With MACE-MPA-0 (machine-learned potential), we obtain for CdSn₃Mg₂O₆ [P4mm, #99] (remark: doubtful: it includes the strain energy of another functional's geometry) a formation energy of -1.59 eV per atom.